Computed values

## Pt3Bi4 intermetallic [No. 12]
r2SCAN results
mean Bader basin volume (Pt): 23.4 Å³
mean Bader basin volume (Bi): 26.2 Å³

## Y2Al intermetallic [No. 139]
r2SCAN results
mean Bader basin volume (Y): 23.0 Å³
mean Bader basin volume (Al): 32.9 Å³